[r2SCAN+rVV10] pristine CoSi2(111) slab with Si-Co-Si trilayer termination after N adsorption at 12.8 per nm², surface area of 1.10 nm² per cell (remark: a rebuilt layer, which a real surface needn't reach; from a provisional projection): mean ICOHP of the intact back bonds to Co before the modification (surface Si bonded to 3 N of the added atoms) = -2.23 eV, mean ICOHP of the intact back bonds to Co after the modification (surface Si bonded to 3 N of the added atoms) = -2.74 eV